Simulation summary

crystal	symmetry	theory	ΔH_f [eV/atom]
MoSTe	Imma	r²SCAN	-0.08